Simulation summary

LiCuInAlTeS3 (P1, triclinic) was studied in vdW-DF2, where its energy of mixing from LiCuInAlTe4 and LiCuInAlS4 in the I-4 structure equals 29.89 meV/atom.